[optB88-vdW//rev-vdW-DF2] reaction tmm* → CH2C(CH)CH2* + H* on Mo(111), tmm: trimethylenemethane (remark: the same calculation in rev-vdW-DF2 missed its lab check): activation barrier from the adsorbed reactant = 0.95 eV
[rev-vdW-DF2] the reaction SiH4* → SiH3* + H* on Ru(0001) precovered with 11.8 Si per nm², 1.02 nm² cell (remark: this method missed its lab check on clean surfaces' barriers; an adsorbed state may be short-lived; the layer has a lower arrangement that the search missed): activation barrier from the adsorbed reactant = 0.25 eV